DFT results

According to r2SCAN+rVV10, an m-HfO2 (-111) slab in vacuum (P21/c, 8 cation layers) (per face and per 44 Å² cell: 4 O exchanged, each for 2 F) (remark: not checked against measurements) has an average bond length d of surface F atoms with 1 cation neighbor of 1.88 Å, an average Bader charge of surface F bonded to 1 cation of -0.64 e, a mean cation–F bond length for 2-coordinate F at the surface of 2.14 Å, an average Bader charge of 2-fold coordinated surface F of -0.72 e, a mean cation–F bond length for 3-coordinate F at the surface of 2.22 Å and an average Bader charge of 3-fold coordinated surface F of -0.78 e.

At the rev-vdW-DF2 level, the reaction TiCpCl* → TiCl* + (Cp)* on N/Ti-terminated TiN(100) shows a length of the breaking Ti-C bond in the transition state of 2.78 Å, a ν_imag of the transition state (magnitude, slab frozen) of 44 cm-1, a net charge on the adsorbate at the saddle point (Bader partitioning) of -0.09 e and a zero-point energy correction to the forward activation energy of -0.07 eV.

At the rev-vdW-DF2 level, an ordered monolayer of the silanetriol C12H25F3O3Si (O-H* + R-Si(OH)3 → O-Si(OH)2R* + H2O, R = 12,12,12-trifluorododecyl) on (0001) face of α-quartz (SiO2) carrying 9.7 geminal silanol groups per square nanometre (Γ = 4.87 molecules nm⁻², 1/cell) (remark: this kind of calculation missed its lab check; such changes were mostly too negative; the silanes aren't cross-linked; includes a rearrangement of the surface) shows a ΔΦ (vacuum level shift, no band bending) of 0.38 eV.

At the DFT-LDA level, Na/Y co-substituted wurtzite ZnO with cation-site fractions of 4.17% Na and 4.17% Y (zero stress, single Zn44Na2Y2O48 SQS, monodomain state) (remark: not checked against measurements) shows an elastic constant C11 of 205 GPa, an elastic constant C12 of 131 GPa, an elastic constant C13 of 118 GPa, an elastic constant C33 of 199 GPa and an elastic constant C44 of 36 GPa.

At the optB88-vdW//rev-vdW-DF2 level, the splitting of adsorbed CH2C into adsorbed CHC and one hydrogen adatom on the silicon-terminated (210) face of HfSi (axis lengths b < c < a) (remark: the same calculation in rev-vdW-DF2 missed its lab check) shows a forward barrier E_a,fwd, referenced to the adsorbed reactant of 1.12 eV.

According to r2SCAN+rVV10, the etch step *Ga + *OH + HF(g) + HF(g) → *Ga-F + HF(g) + H2O(g) (HF turning OH into H2O, with a second HF as the proton's relay) on (10-10) surface of GaN with one OH bonded to each outermost gallium atom and one H to each outermost nitrogen atom (0.99 nm² surface cell) (remark: not checked against measurements; a higher saddle may lie on the way; the saddle covers only a later part of the step; the saddle covers only part of the step) has an E_a,rev (from adsorbed products) of 0.09 eV.

At the r2SCAN-D4//ωB97X-D3(BJ) level, the gas-phase dissociative ionization e⁻ + IrMeCl3 → IrCl3⁺ + CH3 + 2 e⁻ (remark: not checked against measurements; a ground state's spin is unsure) shows a 0 K thermochemical threshold energy of 11.38 eV.

According to HSE06 (relaxed in HSE06), Cl interstitial in amorphous InGaZnO4 (cooling rate 3 K/ps) (at a site where it relaxes in charge state -1 to a chloride ion with one Cl–Ga bond of 2.47 Å and two Cl–Zn bonds of 2.79 and 2.81 Å, Fermi level at the CBM, relative to ½Cl2) (remark: a learned potential made the glass; not checked against measurements; one site in one model) has a charged-state formation energy (q = -1) of -0.25 eV.

According to RPBE on r2SCAN geometries, Mo-site Ta at the energy barrier top for 1/2[1-11] shear on (110) in molybdenum (Mo) [Im-3m, No. 229] (remark: not checked against measurements) has a segregation energy at the site closest to the fault plane (negative = bound) of 0.024 eV and a ΔE_seg (most favorable site near the fault, negative = segregation favored) of 0.012 eV.

At the r2SCAN + T-matrix and Boltzmann transport level, cadmium substituting for silicon (Cd_Si) in 3C-silicon carbide (charge -2, defect conc. 1E20 cm-3, w/o free-carrier scattering) (remark: this method missed its lab check on dopants that give free carriers; the defect's scattering is probably a little low; may not be converged in the phonon mesh) shows a κ_ph at T = 200 K of 269 W/mK, a κ_ph at T = 400 K of 168 W/mK and a κ_ph at T = 600 K of 122 W/mK.

According to ωB97M-V//ωB97X-D3(BJ), the gas-phase dissociation GeH2(vinyl) → GeH2 + C2H3 (remark: not checked against measurements) has a bond strength (BDE, 0 K) of 2.49 eV.

According to transition-state theory on r2SCAN+rVV10, the reaction O-H* + O-AlCl2* → (O)2AlCl* + HCl (later ligand exchange; following O-H* + AlCl3 → O-AlCl2* + HCl; the grafted Al is bonded to one O and one OH of the surface) on Si(100)-(2×1) with one OH and one H per dimer, all OH on the same side of the dimer row (1.18 nm² surface cell) (remark: this method missed its lab check on barriers; the products lie above the transition state) has a log10 of the rate constant in s⁻¹ at 100 °C of 0.0, a log10 of the rate constant in s⁻¹ at 200 °C of 2.7, a log10 of the rate constant in s⁻¹ at 300 °C of 4.5 and a log10 of the rate constant in s⁻¹ at 400 °C of 5.8.

At the r²SCAN level, a Ga atom (bonded to 4 O at 1.84 to 1.90 Å) in amorphous-phase Ga2O3 (sample 3, generated by quenching, no defect introduced) (remark: such values missed their lab check; a learned potential made the glass; the sign means little, as η is near 1) shows a ⁷¹Ga QCC (C_Q) of 15.3 MHz and a quadrupolar asymmetry of 0.92.

According to ωB97M-V//ωB97X-D3(BJ), gas-phase ligand exchange between SiCl(CH3)3 and AlH3 to form SiHCl(CH3)2 and AlH2(CH3) has an Eckart tunneling correction factor for the highest transition state at 100 °C of 1, an Eckart tunneling correction factor for the highest transition state at 200 °C of 1, an Eckart tunneling correction factor for the highest transition state at 300 °C of 1 and an Eckart tunneling correction factor for the highest transition state at 400 °C of 1.

At the RPBE//rev-vdW-DF2 level, CH2CHCH2* + O* → CH2CHCH* + OH* on Co(0001) (remark: not checked against measurements) shows a reaction energy relative to isolated adsorbed species, without coadsorbate interactions of 0.32 eV.

According to ωB97X-D3(BJ), gaseous PhOMe⁺ (doublet, cation of: anisole) has a shortest C–H bond length of 1.091 Å, a largest carbon–hydrogen bond length of 1.099 Å, a shortest C–O bond length of 1.299 Å, a largest carbon–oxygen bond length of 1.452 Å, a shortest bond distance r(C–C) of 1.371 Å and a maximum C-C bond length of 1.444 Å.

According to transition-state theory on optB88-vdW//r2SCAN+rVV10, the reaction CH3O3S* + H2 → MeSO3H + H* at a full inhibitor layer of methanesulfonic acid (bound by MeSO3H → CH3SO3* + ½ H2; 5.7 per nm²) on Ru(0001) (clean surface) (lateral cell area 1.57 nm², under 10 Pa of gas) (remark: r2SCAN+rVV10 missed its lab check on layers' densities and losses; a higher saddle may lie on the way; the loss may only thin the layer; the reference surface relaxed to a lower form) has a lg(r_net / s⁻¹) per site, competing pathways excluded, T = 150 °C of -13.8, a lg(r_net / s⁻¹) per site, competing pathways excluded, T = 250 °C of -9.4, a lg(r_net / s⁻¹) per site, competing pathways excluded, T = 350 °C of -6.5 and a lg(r_net / s⁻¹) per site, competing pathways excluded, T = 450 °C of -4.4.

At the HSE06-D3//r2SCAN+rVV10 level, AlEt3 adsorbed on amorphous Al2O3 with 7.2 F per nm² (coverage 0.90 per nm², intact) (remark: not checked against measurements; partly dissociated, with a bond stretched by over 18%; one small patch, and a learned potential made the glass; counts from the monomer, though the vapour can be largely dimers; the surface is metastable, as it has a lower form; a bond of the surface opens) shows a ΔE_ads (negative means binding) of -1.75 eV.

At the DLPNO-CCSD(T)/CBS//B3LYP-D4 plus ωB97M-V/SMD solvation level, the aqueous oxidation of the Si-Si bond of SiH2(SiH3)-SiH3 (a cluster model of silicon) by H2O2 with F⁻ (3 additional explicit water molecules, 1 M preassociated etchant, stepwise oxidation) (remark: this method missed its lab check) shows a Gibbs energy change ΔG for forming the prereaction complex from the separated reactants at 25 °C of 25.5 kJ mol⁻¹, a relative Gibbs free energy of TS1 (Si-O bond forming and 2 H transfers, 25 °C, separated reactants set to zero) of 86.0 kJ mol⁻¹, a relative Gibbs energy of the intermediate (bond unbroken, 25 °C, separated reactants = 0) of 81.1 kJ mol⁻¹, a Gibbs energy at 25 °C of the 2nd TS (forming bond Si–O, breaking bonds Si–Si and O–O, 4 hydrogen transfers) minus that of the separated reactants of 98.2 kJ mol⁻¹ and a G(product complex) − G(separated reactants) at 25 °C of -480.8 kJ mol⁻¹.

According to r2SCAN+rVV10, Ti adatom on a free-standing 1H-MoSe2 monolayer containing a single top-layer Se vacancy (adsorption site on approach from below) has a Bader charge on the Ti atom of 1.23 e, a site-projected moment of Ti (Hirshfeld scheme) of 1.88 Bohr magnetons, a total magnetization of 4 Bohr magnetons, a shortest Ti-Se distance of 2.50 Å and a shortest Ti-Mo distance of 3.09 Å.

At the transition-state theory on optB88-vdW//r2SCAN+rVV10 level, dichlorobis(cyclopentadienyl)hafnium adsorbed on W(110) (clean surface) (1.13 nm² supercell) (remark: not checked against measurements; the adsorbed molecule has a nearly broken bond) shows a molecular desorption activation energy from the local Arrhenius slope at 250 °C of 1.74 eV, a log10 k_des (k_des in s⁻¹) for desorption of the intact molecule at 150 °C of -2.0, a log10 k_des (k_des in s⁻¹) for desorption of the intact molecule at 250 °C of 2.0, a log10 k_des (k_des in s⁻¹) for desorption of the intact molecule at 350 °C of 4.7 and a log10 k_des (k_des in s⁻¹) for desorption of the intact molecule at 450 °C of 6.6.

At the HSE level, H_i point defect near the interface of a-HfO2 on a-InGa3Zn2O8 (on the a-InGa3Zn2O8 side, 1.4 Å from interface 1, bonds: 1 O at charge +1, 1 In and 1 Zn at charge -1, Fermi level at the valence band maximum of a-InGa3Zn2O8, chemical potential from H2 molecules) (remark: one site in one model; includes a wider rearrangement of the stack; not checked against measurements) shows a ΔH_f (q = -1) of 3.99 eV.

At the scalar-relativistic r2SCAN level, an isolated pair of neutral Be and Pb atoms (lowest electronic state found) shows an energy difference ΔE between the second-lowest and lowest electronic configurations found at a separation of 1.2 Å of 0.31 eV, an energy difference ΔE between the second-lowest and lowest electronic configurations found at a separation of 1.3 Å of 0.18 eV, an energy difference ΔE between the second-lowest and lowest electronic configurations found at a separation of 1.4 Å of 0.04 eV, an energy difference ΔE between the second-lowest and lowest electronic configurations found at a separation of 1.5 Å of 0.31 eV, an energy difference ΔE between the second-lowest and lowest electronic configurations found at a separation of 1.6 Å of 0.59 eV and an energy difference ΔE between the second-lowest and lowest electronic configurations found at a separation of 2 Å of 0.99 eV.

According to r2SCAN on rescaled PBEsol geometries, decohesion at a (110) layer of copper atoms substituting for iron in iron (Fe) [Im-3m, No. 229] (copper sheet concentration 4.55/nm², equivalent to 1 in every 4 primitive planar cells, neutral supercell, split at an interlayer distance of 1.97 Å) (remark: not checked against measurements) has an energy per unit cross-sectional area to cleave into two relaxed surfaces of 4.66 J/m2.